First-principles data

orthorhombic HfPt5 (Cmmm, No. 65) by HSE12s => average DOS within approximately ±0.2 eV of the Fermi level 0.539 states/eV per atom
Cu2CdPbS2Se2 (C2), +1.2% shear strain between [010] and [100] by GGA-PBEsol => average DOS within approximately ±0.2 eV of the Fermi level 0.262 states/eV per atom, strain energy per atom 0.276 meV/atom, shear stress σs 0.320 GPa